First-principles data

r²SCAN+rVV10 predicts that Co_3 adsorbed on NH-for-N substituted TiN(111) (the next N layer fully replaced by NH) (energetically best arrangement flat on the substrate) (remark: an idealized termination) has a shortest Co-Co internuclear distance in the cluster of 2.47 Å, a shortest distance to a surface N atom of 1.87 Å, a Bader net charge on the supported cluster (positive = electron-deficient) of 1.16 e, a cluster net spin magnetic moment from Hirshfeld analysis of 0.0 μB and an E_adh, frozen free-cluster reference (positive = bound) of 5.94 eV.
r²SCAN+rVV10 predicts that a 2-atom Co cluster on graphene (lowest flat-lying form) has a shortest Co-Co internuclear distance in the cluster of 2.31 Å, a shortest distance to a surface C atom of 2.08 Å, a Bader net charge on the supported cluster (positive = electron-deficient) of 0.66 e, a cluster net spin magnetic moment from Hirshfeld analysis of 4.4 μB and an E_adh, frozen free-cluster reference (positive = bound) of 0.98 eV.